r2SCAN predicts that ZrSn2O6 (P-31m, #162) has a bulk modulus B of 202 GPa.
rev-vdW-DF2 gives MnS2 (P63mc) (-3.6% biaxial strain in the (0001) plane, other dimensions held) a mean nearest-neighbour distance of 2.294 angstrom, a distance from manganese to the closest atom in its first coordination shell of 2.291 angstrom and a d_max from Mn to its first coordination shell of 2.300 angstrom.
r2SCAN gives SnPb2TeO4Br2 (Amm2, #38) ((100)-plane biaxial strain: -2.4%) a mean atomic volume of 19.6 Å3/atom.
HSEsol gives Ni2Fe2Co2Pd (Cm, #8) (R3m atomic arrangement with 25% mixed pairs) (remark: doubtful: it includes the strain energy of another functional's geometry) a ΔE relative to the Pm ordered structure (46% unlike pairs) of 16.36 meV per atom.